Calculated properties

r²SCAN run on amorphous Ga-Zn-O with Ga:Zn = 1:1, O atom (of a hydroxyl; neighbours Ga at 1.88 Å (which has 4 O), Zn at 2.07 Å (5 O), Zn at 2.27 Å (5 O); H at 1.001 Å; 1.0 Å from the defect) at interstitial H (charge +1; as a hydroxyl; nearest metals Ga at 2.2 Å, Zn at 2.4 Å, Zn at 2.5 Å, Zn at 2.6 Å and Ga at 2.7 Å) (remark: not checked against measurements; a learned potential made the glass; without the cell's charged background, about 0.2 eV higher per unit of positive charge; with the core hole its sign may differ) finished: initial-state O 1s core-level binding energy shift relative to the O average in the defect-free film = 1.33 eV, initial-state O 1s core-level binding energy shift relative to the same atom in the defect-free structure = 1.67 eV
harmonic transition-state theory on optB88-vdW//rev-vdW-DF2 run on dissociation of adsorbed CH₃OH into adsorbed CH₃O and H on CO-precovered Rh(111) (9.9 CO per nm²), A = 1.01 nm² (remark: the same calculation in rev-vdW-DF2 missed its lab check on clean surfaces' barriers; the barrier may be too high, as the path starts above the reactants' lowest state) finished: log10 of the forward rate coefficient in s⁻¹ at 200 °C = 0.3, log10 of the forward rate coefficient in s⁻¹ at 300 °C = 2.4, log10 of the forward rate coefficient in s⁻¹ at 400 °C = 4.0, log10 of the backward rate constant in site⁻¹ s⁻¹ at 300 °C and unit coverages = 5.4, log₁₀ of the reaction probability per gas-surface collision at 300 °C, without blocking by the layer = -8.4
r2SCAN-D4//ωB97X-D3(BJ) run on gas-phase electron-impact dissociative ionization e + Sn(OH)₄ → Sn(OH)₃⁺ + OH + 2e (remark: not checked against measurements) finished: thermodynamic threshold (T = 0 K) = 11.71 eV
transition-state theory on optB88-vdW//r2SCAN+rVV10 (no better than guessing on published processes) run on Si(100)-(2×1) with H-Si-Si-H dimers versus OH-terminated amorphous SiO₂ (4.1 groups/nm²), initial uptake of SiH2I2 with no inhibitor, gas-phase precursor at a pressure of 10 Pa (remark: r2SCAN+rVV10 missed its lab check on sticking probabilities; first steps on ideal surfaces, not a film's selectivity; one patch of a glass that a learned potential made; the limits are for a further step that takes 1 s or no time; the slab has a lower form; this approach missed its lab check on selectivity; uptake on H-terminated Si is rough) finished: lower limit of the log10 uptake rate ratio (H-terminated Si/SiO₂) at 250 °C = -7.6, lower limit of the log10 uptake rate ratio (H-terminated Si/SiO₂) at 400 °C = -5.7, lower limit of the log10 uptake rate ratio (H-terminated Si/SiO₂) at 550 °C = -4.4, upper bound on log10 of the ratio of the uptake rate on H-terminated Si to that on SiO₂ at 250 °C = -5.6, upper bound on log10 of the ratio of the uptake rate on H-terminated Si to that on SiO₂ at 400 °C = -4.1, upper bound on log10 of the ratio of the uptake rate on H-terminated Si to that on SiO₂ at 550 °C = -3.1